DFT results

DFT (PBE) predicts that spinel GeSi2N4 (remark: doubtful: it includes the strain energy of another functional's geometry) has a formation energy of -0.65 eV/atom.
SCAN predicts that a substitutional P impurity at the Si site (site 4 of 6) in monoclinic ordered Ge0.4Si0.6 (Cm, no. 8) (1 out of 18) (remark: doubtful: it includes the strain energy of another functional's geometry) has a substitution energy of 0.49 eV.
DFT (PBE) gives a neutral Sb vacancy in AlSb (supercell size: 32 atoms, chemical potential limit: Al-rich) (remark: doubtful) a formation energy of 3.25 eV.
DFT (PBEsol) predicts that the (110) facet of inverse Heusler Mn2CoAl (film thickness 6.0 Å) (remark: doubtful) has a magnetic moment of 1.05 μB/atom.
DFT (PBEsol) predicts that tetragonal ZrSiTe (P4/nmm, no. 129) has a lattice constant a of 3.698 Å, a lattice constant c of 9.127 Å, a density of 6.569 g/cm³, a mean distance to the nearest neighbour of 2.771 Å and a shortest distance between two atoms of 2.615 Å. Measurements on it find a = 3.69, c = 9.56 Å (PbFCl type, X-ray diffraction) and a density of 6.309 g/cm³ (tetragonal, X-ray density from lattice parameters).
HSE06@PBE gives monoclinic Cs2NaAsO4 (P2_1/m, no. 11) a calculated widest gap near the Fermi level of 5.619 eV and a calculated gap between filled and empty levels of 5.619 eV.
GFN1-xTB (tight binding) gives GeCSi14 (Pm) a volume of 20.5 Å³/atom.
DFT (PBEsol) predicts that tetragonal ZrAl3 has a lattice constant a of 3.985 Å and a lattice constant c of 17.18 Å. Experimentally, it has a = 4.014, c = 17.32 Å (tetragonal).
DFT-LDA gives rocksalt MgS an electron effective mass of 0.32 m_e.
PET-OMAD-S (machine-learned potential) predicts that monoclinic Ga3PAsSb (Cm, no. 8) has a formation energy of -0.26 eV/atom.
MACE-MPA-0 (machine-learned potential) gives a neutral Al vacancy (site 3 of 3) in monoclinic YGa2Al3N6 (Cm, no. 8) (supercell size: 36 atoms, reference: pure elements) a formation energy of 6.74 eV.
optB88-vdW gives a free-standing 2D crystal of monoclinic Ta2WS6 (Cm, no. 8) (1-layer) a work function of 6.16 eV.